| Compound | Symmetry | Case | Method | Remark | Result |
|---|---|---|---|---|---|
| the reaction Rh(CH2CHCH2)(CO)2* → Rh(CH2CCH2)(CO)2* + H* on Si-terminated MnP-type RhSi(011) (axes b < a < c) precovered with 20.2 Rh per nm² | - | 1.58 nm² cell | harmonic transition-state theory on rev-vdW-DF2 | this method missed its lab check on clean surfaces' barriers; the surface itself rearranges; may be too fast, as any rise to the separated fragments isn't counted | log10 of the reaction probability per incident gas molecule at 300 °C 0.0 |
| HfZrO4 | Pc | Ga atom occupying a Hf lattice site complexed with a Ta atom occupying a Hf lattice site (GaHf–TaHf), polar orthorhombic phase, Hf and Zr in alternate (001) planes, charge +1, spin 1/2, about C1 symmetry, nucleus: Ta with 7 O at 1.92 to 2.27 Å, part of the defect, 4.22 Å from the atom with the most spin | HSE06 | transition-metal guests' couplings missed their lab check; a lower, rearranged state exists; the PAW potential made test molecules' isotropic parts too large; the isotropic part lacks core polarization; in a test radical the isotropic part was over 25% off the all-electron value | isotropic part a_iso of the ¹⁸¹Ta hyperfine tensor 0.13 MHz |
| polar orthorhombic (Pca21) Hf0.5Zr0.5O2 with Y on 6.25% of the cation sites and Ta on 6.25% of the cation sites | - | (001) film at -2% biaxial strain, one quasi-random Hf14Zr14Y2Ta2O64 cell, uniform polarization reversal with the polar and spacer layers swapping roles | PBEsol | the same calculation in r2SCAN+rVV10 missed its lab check; real films switch at far lower fields | intrinsic coercive field from the maximum slope of the switching path, forward 13.5 MV/cm; intrinsic switching field from the maximum slope of the energy path, backward 13.6 MV/cm |
| missing O atom near the interface of amorphous La2O3 with amorphous SiO2 | - | 2.4 Å into the amorphous La2O3 from interface 1, at a site bonded to 3 La | TASK | one site in one model; shallow levels aren't counted; a charge that is stable in HSE06 wasn't tried in r2SCAN; a lower structure may be missing; a broken-symmetry spin state | stable charge state at the VBM of amorphous La2O3 2 e; thermodynamically stable charge state for EF at the a-La2O3 CBM -2 e |
| amorphous mixed oxide of indium, gallium and zinc in the atomic proportions 1:1:2 | - | O atom (bonded to 1 Ga and 3 Zn; 3.06 Å from the defect) (the lower in coupling of 2 such) at interstitial H (charge -1; as H on metal; nearest metals Zn at 1.6 Å, In at 1.9 Å, Ga at 2.5 Å, Ga at 3.0 Å and Ga at 3.4 Å) | HSE06 on r2SCAN geometries | such values missed their lab check; a learned potential made the glass; usually not the lowest form at this charge; includes a lasting rearrangement of the glass | electric quadrupole coupling constant C_Q of the O-17 nucleus -2.49 MHz |
| transition state of the gas-phase ligand exchange Hf(N(CH3)2)3Cp + AlH3 → HfH(N(CH3)2)3 + AlH2Cp | - | singlet path, step 1 of 2 | ωB97X-D3(BJ) | - | Hf–C distance (bond broken in the reaction) 2.52 Å; Mayer bond order (MBO) of the Hf–C bond cleaved during the reaction 0.94; Al–H distance (bond broken in the reaction) 1.61 Å; Mayer bond order (MBO) of the Al–H bond cleaved during the reaction 0.63; Hf-H bond distance (bond that forms during the reaction) 2.15 Å; MBO of the Hf–H bond that forms in the reaction 0.31 |
| otherwise clean GaSb(110) surface | - | reaction Al(CH3)2* → AlCH3* + CH3* (decomposition of an adsorbed fragment; the group's CH3 moves to a surface Ga atom that is bonded to its site, and its Al atom bonds to a surface Ga atom that is bonded to its site) at two bonded surface atoms (Ga-CH3 and Sb-Al(CH3)2), 1.58 nm² cell | r2SCAN+rVV10 | not checked against measurements; the surface rearranged as it relaxed | energy change of the reaction 0.45 eV; reaction energy to the product, at the best site found 0.32 eV |
| TiN | Fm-3m | ordered alloy with Mn substituting for 1 of 8 Ti atoms, neutral Ti7MnN8 cell of symmetry Fm-3m, in tension along [100], other stresses relaxed | r²SCAN | - | volumetric strain at a tensile strain of 15% 9.4 %; volumetric strain at a tensile strain of 17.5% 11.0 %; volumetric strain at a tensile strain of 20% 12.6 % |
| alpha-quartz GeO2 | P3121 | vacancy of Ge, net spin 0 μB at charge 0 and 1 μB at charge -1, in a metastable form at charge -1 | HISS | one charge is never the lowest (negative U); such values missed their lab check | E(q = 0, Req of q = -1) − E(q = 0, Req of q = 0) 2.11 eV; HR factor, q = 0, starting at the q = -1 geometry 93; ħω_eff, charge state q = 0, along the 0/-1 configuration coordinate 20 meV; ħω_eff, charge state q = -1, along the 0/-1 configuration coordinate 18 meV; 0 K emission peak width (FWHM) for capture of a VBM hole by the -1 charge state 0.54 eV |
| RuSi | Pm-3m | Ta migration by the vacancy mechanism, on Si's site, paired with a vacancy of Si | PBEsol on r2SCAN geometries | not checked against measurements; may not be converged with the cell's size | vacancy–solute binding energy, positive for attraction 0.33 eV |
| InP | - | Cd atom occupying an In lattice site complexed with a P-on-In antisite defect (CdIn–PIn), charge -1, C1 symmetry, local vibrational mode: the 9th highest of 10, in a phonon gap | r²SCAN | - | KE(defect P)/KE(mode) 0.76; proportion of the vibrational mode's kinetic energy localised on one phosphorus atom 2.26 Å from the defect's phosphorus 0.05; proportion of the vibrational mode's kinetic energy localised on one phosphorus atom 2.28 Å from the defect's phosphorus 0.04; proportion of the vibrational mode's kinetic energy localised on one phosphorus atom 2.23 Å from the defect's phosphorus 0.02; displacement angle θ relative to ⟨111⟩ (defect P) 5 degrees |
| Hf(CH3O)(MeCp)2(NH2) adsorbed on Hf/N-terminated HfN(100) | - | - | optB88-vdW//rev-vdW-DF2 | the same calculation in rev-vdW-DF2 missed its lab check | formation energy E_f with respect to solid hafnium and gaseous CH4, H2O, NH3 and H2 6.67 eV |
| indium zinc oxide (amorphous, 1 In per 5 Zn) | - | O atom (bonded to 4 Zn; 3.11 Å from the defect) at an O vacancy with one H 2.6 Å away (charge +1; as H on metal; the missing O was bonded to 1 In and 3 Zn; the metals nearest to the vacant site are Zn at 2.4 Å, Zn at 2.6 Å, Zn at 2.7 Å, In at 2.9 Å and Zn at 3.1 Å) | LAK on r2SCAN geometries | such values missed their lab check; a learned potential made the glass; includes a lasting rearrangement of the glass | electric quadrupole coupling constant C_Q of the O-17 nucleus -2.47 MHz |
| Br segregant at the N-terminated Cu(111)/TiN(111) coincidence interface | - | one solute atom per 0.66 nm², matched at 4:3 surface cells, rotated by 30°, TiN strained by -2.4% and -2.4% | r²SCAN | not checked against measurements; an idealized interface, with no sites tried inside the TiN | minimum segregation energy over all sites, relative to a substitutional site in bulk Cu (negative if bound) -0.11 eV |
| gallium zinc oxide (amorphous, 1 Ga per 1 Zn) | - | Ga atom (bonded to 4 O at 1.81 to 1.87 Å) (the 3rd highest in coupling of 3 such), defect-free, quenched sample 8 | LAK on r2SCAN geometries | such values missed their lab check; a learned potential made the glass | ⁷¹Ga QCC (C_Q) 9.2 MHz |
| surface of amorphous HfO2, initially bare, where 7.5 O per nm² are each replaced by 2 Cl | - | recoil ejection of HfCl3 from the surface, kick along the outward normal to the group HfCl3 as a whole, which has 3 Hf-Cl bonds to the surface and whose Hf lies 1.39 Å below the highest atom, 1.19 nm² cell at 0 K, one trajectory after a recoil of 4.456 eV, the departing fragment being the kicked atoms with any ligands that hung on them, less any that have broken away | r2SCAN molecular dynamics | a learned potential made the glass | surface-ward force on the departing fragment at 32.04 fs 1.27 eV/Å; surface-ward force on the departing fragment at 62.04 fs 1.12 eV/Å; surface-ward force on the departing fragment at 95.04 fs 0.98 eV/Å; surface-ward force on the departing fragment at 134.04 fs 0.93 eV/Å; surface-ward force on the departing fragment at 173.04 fs 0.72 eV/Å; surface-ward force on the departing fragment at 218.04 fs 0.70 eV/Å |
| adsorbate-free Si(111) (2×2) surface with adatoms and rest atoms | - | surface Si atom (bonded to 5 Si; 1.1 Å below the adsorbate-free surface's top heavy atom) beside reacted AlMe3 (split into C2H6Al (on Si) and CH3 (on Si)), coverage 0.65 per nm² | r2SCAN ΔSCF on r2SCAN+rVV10 geometries | its lab check passed, but had no case like this; the real surface's full reconstruction is left out; other products may be lower | Si 2p3/2 binding energy (referenced to the vacuum level of the adsorbate-free surface, calibrated to one measured line) 104.63 eV; Si 2p3/2 binding energy shift relative to the substrate peak 0.55 eV; initial-state contribution to the Si 2p3/2 core-level shift relative to the substrate peak 0.71 eV; final-state contribution to the Si 2p3/2 core-level shift relative to the substrate peak -0.16 eV |
| fluorine substituting for oxygen in amorphous indium gallium zinc oxide (In:Ga:Zn = 1:4:1) | - | mean over sites | r²SCAN | a learned potential made the glass; not checked against measurements; some of the neutral vacancies are shallow in r2SCAN, and may ionise in a larger cell | Fermi level, counted upwards from the conduction band minimum, at which the ion takes two electrons and parts into a neutral O vacancy and a distant ion (charge +1) 0.51 eV |
| monoclinic ZrO2 | P21/c | Al on Zr's site next to Hf on Zr's site, charge 0, spin 1/2, about C1 symmetry, nucleus: Al with 6 O at 1.85 to 2.11 Å, part of the defect, 2.11 Å from the atom with the most spin | r2SCAN on HSE06 geometries | a lower, rearranged state exists; the isotropic part lacks core polarization | a_iso(²⁷Al) -15.4 MHz; ²⁷Al anisotropic hyperfine constant b (A∥ = a + 2b) 0.69 MHz |
| SiBr2CH3(a) → CH3(a) + SiBr2(a) at the Si-terminated Mo5Si3(110) surface | - | - | RPBE//rev-vdW-DF2 | - | forward activation barrier from the adsorbed reactant 1.06 eV |
| iPrOH adsorbed on bare GaAs(110) | - | coverage 0.74 per nm², intact | rev-vdW-DF2//r2SCAN+rVV10 | the same calculation in r2SCAN+rVV10 missed its lab check | adsorbate binding energy Eb (more negative = stronger binding) -0.94 eV |
| (0001)-oriented β-Si3N4 with surface concentrations of 6.0 × 10¹⁴ NH2/cm² and 6.0 × 10¹⁴ NH/cm² | - | C atom (in a molecule with no bond to the surface; bonded to 4 C) of intact adsorbed tBuCOOH, coverage 0.67 per nm² | r2SCAN on r2SCAN+rVV10 geometries | - | ground-state QTAIM charge of C 0.09 e; Bader charge of C with the core hole (hole charge included) -1.01 e; change in adsorbate Bader electron population from the ground state to the core-hole state (overestimates electron transfer) 0.07 |
| zinc-blende SiGe | F-43m | vacancy of Si next to interstitial O, an ordered alloy, net spin 1 μB at charge -1 and 0 μB at charge -2 | DD-r2SCAN + one-dimensional multiphonon theory with HSE06 coupling | the same atoms are lower as another defect; such values missed their lab check badly, and real capture can be far faster | direct NMP electron capture cross section, 300 K, charge state -1 2.2e-16 cm² |
| gaseous Ru(acac)(cod) | - | name: (acetylacetonato)(1,5-cyclooctadiene)ruthenium | G0W0@ωB97X-D3(BJ)//ωB97X-D3(BJ) | not checked against measurements | binding energy of occupied level 43 counted down from the HOMO, degenerate levels counted once 31.1 eV |
| Ni2Al3 | P-3m1 | diffusion of interstitial P, at rest P takes a site of Al and pushes that atom out, in the slowest direction, along [001] | RPBE + harmonic transition-state theory on rescaled r2SCAN geometries and vibrations | not checked against measurements; one saddle of the network is mostly a move of host atoms, with an assumed prefactor; most of the impurity would be trapped at vacancies, so a measured diffusivity would be lower | log10 of the diffusion coefficient in m²/s at 100 °C -37.7; log10 of the diffusion coefficient in m²/s at 400 °C -23.3; log10 of the diffusion coefficient in m²/s at 800 °C -16.7; Arrhenius activation energy Ea of diffusion at 400 °C 2.38 eV; log10 of the diffusion pre-exponential factor D0 (m²/s) at 400 °C -5.4 |
| regular Al-O bond near the interface of Al2O3 on Si(001) | - | 1.8 Å into the amorphous Al2O3 from interface 1, the upper (001) face of Si against Al2O3, total charge 0, reaction: Al-O + H2O → Al-OH + H-O | r2SCAN + transition-state theory with a kT/h prefactor | one path at one site in one model; an end point may not be fully relaxed; more than one step, with one saddle converged; not checked against measurements | log10 k_−1 (k_−1 in s⁻¹, reverse step, ZPE-corrected) at 125 °C 1.7; log10 k_−1 (k_−1 in s⁻¹, reverse step, ZPE-corrected) at 400 °C 6.5 |
| amorphous Ga-Zn oxide (Ga:Zn = 1:2) | - | O atom (bonded to 1 Ga and 2 Zn; 3.74 Å from the defect) at interstitial H (charge +1; as a hydroxyl; nearest metals Zn at 2.4 Å, Zn at 2.4 Å, Zn at 2.4 Å, Ga at 2.6 Å and Zn at 2.8 Å) | r²SCAN | not checked against measurements; a learned potential made the glass; includes a lasting rearrangement of the glass; without the cell's charged background, about 0.2 eV higher per unit of positive charge; with the core hole its sign may differ | initial-state chemical shift of the O 1s binding energy from its mean in the defect-free film -0.60 eV; initial-state O 1s core-level shift (CLS) from the same atom's binding energy in the pristine structure -0.30 eV |
| rhombohedral Bi2Te3 | R-3m | Mg atom occupying a Bi lattice site (MgBi), with the pure elements as reservoirs | rev-vdW-DF2 with HSE06 band edges | not checked against measurements | energy of defect formation with the Fermi level at the gap centre -0.95 eV; equilibrium charge state for a mid-gap Fermi level -1 e |
| α-cristobalite SiO2(101) with a single-silanol surface concentration of 4.9 × 10¹⁴ cm⁻² | - | reaction O-AlMe2* + AcOH → O-AlMe(OAc)* + CH4 (co-reactant's ligand exchange; following O-H* + AlMe3 → O-AlMe2* + CH4; the grafted Al is bonded to one O and one OH of the surface), 1.63 nm² cell | HSE06-D3(BJ)//r2SCAN+rVV10 | - | calculated E_gap (thin slab, incl. surface states, before reaction) 5.94 eV; E_HOMO − E_vac of the slab before the reaction step -7.31 eV; lowest unoccupied orbital energy of the unreacted slab on the vacuum scale -1.37 eV; calculated thin-slab band gap including surface states at the transition state 6.03 eV; calculated thin-slab band gap including surface states after the reaction and removal of any gaseous product 6.57 eV; slab HOMO energy vs. vacuum after reaction (any gas-phase product removed) -7.78 eV |
| indium gallium oxide (amorphous, 1 In per 2 Ga) | - | In atom (bonded to 5 O; 3.03 Å from the defect) at an O vacancy with one H 4.3 Å away (charge +1; as H on metal; the missing O was bonded to 1 In and 2 Ga; the metals nearest to the vacant site are Ga at 1.9 Å, In at 2.0 Å, Ga at 2.3 Å, In at 2.9 Å and Ga at 3.5 Å) | LAK on r2SCAN geometries | such values missed their lab check, which had only other elements; a learned potential made the glass | ¹¹⁵In C_Q 301 MHz |
| uncovered (111) face of rhodium | - | surface Rh atom (bonded to 9 Rh, and to Cl of the adsorbate; 0.1 Å above the adsorbate-free surface's top heavy atom; one of 2 alike) beside intact adsorbed SiMeCl3, coverage 1.01 per nm² | RPBE ΔSCF on r2SCAN+rVV10 geometries | its lab check passed, but had no case like this; at best metastable, as a reacted form is lower | Rh 3d5/2 binding energy (referenced to the Fermi level, calibrated to one measured line) 306.82 eV; Rh 3d5/2 binding energy shift relative to the substrate peak -0.40 eV |
| gas-phase protolysis WH2Cp2 + CH3SH → WH2(CH3S)Cp + CpH | - | - | ωB97X-D3(BJ) | - | new W–S bond length in the first product 2.28 Å; Mayer bond order of the new W-S bond in the first product 1.16; Hirshfeld atomic charge of tungsten in product 1 0.19 e; H-C bond length in the second product (bond formed by the reaction) 1.11 Å; Mayer's bond order for the new hydrogen-carbon bond in the second-listed product 0.92 |